Computed values

crystal	space group	case	method	remark	result	measured
niobium nitride NbN	I4<sub>1</sub>md	germanium incorporated on the nitrogen sublattice (Ge<sub>N</sub>), with 25% germanium	DFT-LDA	-	unit-cell edge length c 10.77 Å; ⟨d<sub>NN</sub>⟩ (dopant site, 6-fold coordination) 2.419 Å; relative variation of the volume per atom 15.93 %	-
ordered In<sub>0.8</sub>Al<sub>0.2</sub>P<sub>0.6</sub>As<sub>0.4</sub>	R3m	carbon incorporated on the phosphorus sublattice (C<sub>P</sub>) (next to 3 Al and 1 In), with 16.7% carbon	DFT (PBEsol)	-	unit-cell edge length c 50.93 Å; ⟨d<sub>NN</sub>⟩ (dopant site, 4-fold coordination) 2.476 Å; relative variation of the volume per atom -2.383 %	-
trigonal Te	-	+1% biaxial strain in the (0001) plane	PBE+D3(BJ)	doubtful: the k-mesh, or the interpolation on it, may be too coarse	unit-cell edge length c 6.010 Å	unstrained Te (A8, P3121): a = 4.46, c = 5.93 Å
2H-MoS<sub>2</sub>	-	arsenic incorporated on the sulfur sublattice (As<sub>S</sub>), doped with 25% arsenic and biaxially strained by +2% in the (0001) plane	PBE+D3(BJ)	doubtful	unit-cell edge length c 11.99 Å	-
ordered CdSe<sub>0.4</sub>Te<sub>0.6</sub>	I-4m2	antimony incorporated on the cadmium sublattice (Sb<sub>Cd</sub>) (next to 4 Te), with 20% antimony	DFT (PBE)	-	unit-cell edge length c 34.55 Å; ⟨d<sub>NN</sub>⟩ (dopant site, 4-fold coordination) 3.110 Å; relative variation of the volume per atom 4.557 %	-
NaYF4	R-3m	Sc substituting for Y, 1 in 4	DFT (PBE)	doubtful	unit-cell edge length c 18.98 Å; relative variation of the volume per atom -3.071 %	-
ordered Ti<sub>0.5</sub>Hf<sub>0.5</sub>Se<sub>2</sub>	P-3m1	bismuth incorporated on the hafnium sublattice (Bi<sub>Hf</sub>), 1/4 substitution	rev-vdW-DF2	doubtful	unit-cell edge length c 12.03 Å; relative variation of the volume per atom 2.899 %	-
cinnabar HgTe	P3<sub>1</sub>21	vanadium incorporated on the mercury sublattice, 1/12 substitution	DFT (PBE)	doubtful	unit-cell edge length c 10.67 Å; relative variation of the volume per atom -1.942 %	-